the reaction Si2H6* → 2 SiH3* on Si-terminated IrSi(011) (axes b < a < c) precovered with 5.1 F per nm² (1.57 nm² cell) was studied in RPBE//rev-vdW-DF2 (remark: an adsorbed state may be short-lived; it may split as it lands; only an estimate, as no saddle converged; further bonds break past the saddle; the reactant is unbound in this method, so this means little), where its energy barrier for the surface reaction from the adsorbed initial state equals 0.50 eV.